Computed values

[r²SCAN] Ru (space group P63/mmc), hydrogen interstitial defect, 96-site supercell: QTAIM atomic charge q(H) = -0.20 e, nearest H–Ru separation = 1.93 Å, H coordination number (CN) = 6, defect relaxation volume = 2.2 Å3, minimum principal value of the elastic dipole tensor Pij = 4.6 eV, intermediate eigenvalue of the elastic dipole tensor = 4.6 eV
[rev-vdW-DF2] the reaction Nb(cyclo[CCHCHCHCH])* → Nb* + cyclo[CCHCHCHCH]* on Si-terminated NbSi2(10-12) (remark: the surface itself rearranges; a much lower path may exist; DFT didn't follow the whole path; the saddle is mainly another motion than the bond's breaking): Nb-C separation at the saddle point for the dissociating bond = 3.70 Å, absolute value of the transition-state imaginary frequency, frozen slab = 73 1/cm, net adsorbate charge at the transition state from Bader analysis = -0.48 e, zero-point energy contribution to the forward activation barrier = -0.07 eV
[transition-state theory on optB88-vdW//r²SCAN+rVV10] bare Cu(111), reaction BuSH → SH* + C4H9* (BuSH = butanethiol), 0.88 nm² cell, gas at 10 Pa (remark: r2SCAN+rVV10 missed its lab check on sticking probabilities; the product can fall back, so it assumes a further step that takes 1 s; with estimated vibrations): log10 of the net rate per site in s⁻¹ at 150 °C, for this reaction in the absence of competing ones = -4.6, log10 of the net rate per site in s⁻¹ at 250 °C, for this reaction in the absence of competing ones = -6.3, log10 of the net rate per site in s⁻¹ at 350 °C, for this reaction in the absence of competing ones = -7.5, log10 of the net rate per site in s⁻¹ at 450 °C, for this reaction in the absence of competing ones = -8.3
[r²SCAN + T-matrix and Boltzmann transport] C (space group Fd-3m), carbon vacancies, charge +2, no free-carrier scattering, 1e20 defects/cm³ (remark: this method missed its lab check on dopants that give free carriers; a lower structure may have been missed; this charge state may not be the stable one): lattice thermal conductivity at room temperature with a boundary scattering length of 20 nm = 57.9 W/(m·K), lattice thermal conductivity at room temperature with a boundary scattering length of 100 nm = 143 W/(m·K), lattice thermal conductivity at room temperature with a boundary scattering length of 1000 nm = 294 W/(m·K)